DFT results

HSE06 predicts that the complex formed by a B-for-Mg substitution and a Sc-for-Mg substitution (BMg–ScMg) in MgO (charge -1, spin 1/2, about Cs symmetry, nucleus: Mg with 6 O at 2.05 to 2.12 Å, 3.31 Å from the atom with the most spin) (remark: the isotropic part lacks core polarization) has a ²⁵Mg principal hyperfine coupling constant of smallest magnitude of -3.50 MHz, a ²⁵Mg A-tensor eigenvalue ranked second by absolute value of -3.51 MHz and a magnesium-25 hyperfine interaction along the principal axis of strongest coupling of -4.37 MHz.